monoclinic HfO2 (space group P21/c), F on O's site next to La on Hf's site
functional: r2SCAN meta-GGA
lowest energy found at a separation of 3.57 Å relative to the nearest-neighbor pair (charge state 0): 0.29 eV
lowest energy found at a separation of 3.73 Å relative to the nearest-neighbor pair (charge state 0): 0.39 eV
lowest energy found at a separation of 3.92 Å relative to the nearest-neighbor pair (charge state 0): 0.33 eV
lowest energy found at a separation of 4.28 Å relative to the nearest-neighbor pair (charge state 0): 0.35 eV
lowest energy found at a separation of 4.52 Å relative to the nearest-neighbor pair (charge state 0): 0.34 eV
lowest energy found at a separation of 4.77 Å relative to the nearest-neighbor pair (charge state 0): 0.29 eV